With r2SCAN meta-GGA, we obtain for Ga2Au4CuY (R-3m) a formation enthalpy of -0.4 eV/atom.

With r2SCAN meta-GGA, we obtain for Rh4CoLa2P3 (P-4m2) a formation enthalpy of -1.1 eV/atom.

With r2SCAN meta-GGA, we obtain for NiCo3La2As4 (P-4m2) a formation enthalpy of -0.8 eV/atom.

Calculations on Sr2Pt2Bi (C2/c) with r²SCAN+rVV10 yield a formation enthalpy of -0.9 eV/atom.

With r2SCAN meta-GGA, we obtain for GaMnTi2 (P4/mmm) a formation enthalpy of -0.3 eV/atom.

With r2SCAN meta-GGA, we obtain for Ga5AgSc6 (Cmmm) a formation enthalpy of -0.6 eV/atom.

With r2SCAN meta-GGA, we obtain for Co2YAsN (Cmcm) a formation enthalpy of -0.8 eV/atom.

With r²SCAN+rVV10, we obtain for GeSe2F5 (C2/m) a formation enthalpy of -1.9 eV/atom.

Calculations on TaRuRhGe (I-4m2) with r2SCAN meta-GGA yield a formation enthalpy of -0.5 eV/atom.

Calculations on Sn6Au2Mn (Immm) with r2SCAN meta-GGA yield a formation enthalpy of 0.0 eV/atom.

With r²SCAN+rVV10, we obtain for ZnTlKCl6 (P312) a formation enthalpy of -1.4 eV/atom.

Calculations on SrTlI3 (Cmcm) with r²SCAN+rVV10 yield a formation enthalpy of -1.5 eV/atom.

With r²SCAN+U, we obtain for K2BaCu(NO2)6 (Fmmm) a formation enthalpy of -0.9 eV/atom.

Calculations on Ca3Ge2Si2 (Immm) with r2SCAN meta-GGA yield a formation enthalpy of -0.6 eV/atom.

Calculations on Ba2Ag4Zn3Al (P-4m2) with r2SCAN meta-GGA yield a formation enthalpy of -0.2 eV/atom.

With r2SCAN meta-GGA, we obtain for Ruddlesden–Popper gadolinium titanium oxysulfide a formation enthalpy of -3.2 eV/atom.

With r2SCAN meta-GGA, we obtain for Ir3MnZr2Si4 (P-4m2) a formation enthalpy of -0.9 eV/atom.

Calculations on C16H8Br6IS12 (P-1) with r²SCAN+rVV10 yield a formation enthalpy of 0.1 eV/atom.

Calculations on GaCuIrFe (F-43m) with r2SCAN meta-GGA yield a formation enthalpy of -0.2 eV/atom.

Calculations on YCoRhSi2 (I-4m2) with r2SCAN meta-GGA yield a formation enthalpy of -1.0 eV/atom.

With r²SCAN+rVV10, we obtain for MgBaAs2 (I4/mmm) a formation enthalpy of -1.0 eV/atom.

With r²SCAN+rVV10, we obtain for AcTlCs2Cl6 (P21/c) a formation enthalpy of -2.3 eV/atom.

With r2SCAN meta-GGA, we obtain for Ce2S5 (P42/nmc) a formation enthalpy of -1.7 eV/atom.

With r²SCAN+rVV10, we obtain for Cu2AcNaSb2 (P-3m1) a formation enthalpy of -0.6 eV/atom.

With r2SCAN meta-GGA, we obtain for Zn8O2(BO3)3(OH)3 (R32) a formation enthalpy of -1.8 eV/atom.

With r2SCAN meta-GGA, we obtain for Tc2LaBa3O9 (P63/mmc) a formation enthalpy of -2.7 eV/atom.

With r2SCAN meta-GGA, we obtain for Cu2RuLa8 (C2/m) a formation enthalpy of -0.1 eV/atom.

With r²SCAN+rVV10, we obtain for Mo2CrSe4S2 (Pc) a formation enthalpy of -0.7 eV/atom.

Calculations on Li3CePa2Se6 (C2/m) with r2SCAN meta-GGA yield a formation enthalpy of -1.6 eV/atom.

Calculations on C19H12N2O2 (C2221) with r²SCAN+rVV10 yield a formation enthalpy of -0.1 eV/atom.

With r2SCAN meta-GGA, we obtain for Pt2MgScSr (I-4m2) a formation enthalpy of -1.0 eV/atom.

Calculations on Pu2PaNa3N6 (C2/m) with r2SCAN meta-GGA yield a formation enthalpy of -1.1 eV/atom.